transition-state theory on r2SCAN+rVV10 (no better than guessing on published processes) run on a-WO3 vs. a-SiO2 substrate pair (the former modeling W native oxide with 4.1 OH/nm², the latter with 4.1 OH/nm²), initial uptake of tetrakis(dimethylamido)molybdenum with no inhibitor, precursor at 10 Pa (remark: this method missed its lab check on sticking probabilities; first steps on ideal surfaces, not a film's selectivity; one patch of a glass that a learned potential made; the slab has a lower form; this approach missed its lab check on selectivity; uptake on SiO2 may be too high) finished: orders of magnitude in uptake-rate ratio, oxidized W over SiO2, at 150 °C = 0.0, orders of magnitude in uptake-rate ratio, oxidized W over SiO2, at 250 °C = 0.0, orders of magnitude in uptake-rate ratio, oxidized W over SiO2, at 350 °C = 0.0